L21 ScCo2Sn, pressurized to 15 GPa; HSE06 hybrid DFT; calculated band gap 0.0 eV
L21 NbRu2Al, +1% [111] uniaxial strain; HSE06 hybrid DFT (remark: doubtful); calculated band gap 0.2 eV
IrCu4Al3 in P3m1, trigonal; HSE06 hybrid DFT; calculated band gap 0.0 eV
Y6WO12 in R-3, rhombohedral; r2SCAN+D3(BJ); calculated band gap 3.5 eV
Y4Sc2WO12 in P1, triclinic; HISS; calculated band gap 5.7 eV
InSiS3 in P-31m, +0.5% biaxial strain in the (0001) plane; vdW-DF3-opt2; calculated band gap 1.0 eV
Au2PdSn in R3m; TM; calculated band gap 0.0 eV
LaIn2BiTe3S in Pm, monoclinic; LMBJ; calculated band gap 0.6 eV
LiCd2GaTe4 in I-42m, tetragonal, pressurized to 3 GPa; DFT (PBEsol); calculated band gap 1.5 eV
Au4H4SeS3 in Cm, monoclinic; ωB97X; calculated band gap 6.6 eV
Sc3In2N5 in R-3m, rhombohedral; HSE06 hybrid DFT; calculated band gap 2.3 eV
V3Cu2 in I4/mmm, tetragonal, pressurized to 3 GPa; HISS; calculated band gap 0.0 eV
YZrBi in I4/mmm, tetragonal; r2SCAN+SOC; calculated band gap 0.0 eV
CdGa2SiO6 in P-3m1; TASK; calculated band gap 2.1 eV
BaSrScNbO6 in Cm, monoclinic, -0.5% equibiaxial strain in (001); evGW@r2SCAN; calculated band gap 5.3 eV
rock-salt GaN in Fm-3m; HSE06 hybrid DFT; calculated band gap 1.9 eV; vs experiment: GaN (hexagonal, P63mc): band gap = 3.4 eV
NbVW2 in P4/mmm, tetragonal; HSE12; calculated band gap 0.0 eV
B4P2AsSb in P-4m2, -4.5% uniaxial strain along [001]; TM; calculated band gap 0.3 eV
Ba4PtP in P2/m, monoclinic, -0.5% equibiaxial strain in (010); r2SCAN meta-GGA; calculated band gap 0.0 eV
CuGaZn in P4/nmm, tetragonal; r2SCAN+SOC; calculated band gap 0.0 eV
CoAg3C6N6 in P-31m, trigonal; rSCAN; calculated band gap 3.5 eV
AgRb2VO4 in I-42m, at 2.5 GPa; HSE06 hybrid DFT; calculated band gap 3.9 eV
Mg2SiO4 in P-3m1, trigonal; TASK; calculated band gap 7.4 eV; vs experiment: Mg2SiO4 (forsterite, Pnma): band gap = 7.8 eV
NbTe2Cl2 in C2/m; r2SCAN+D3(BJ); calculated band gap 0.3 eV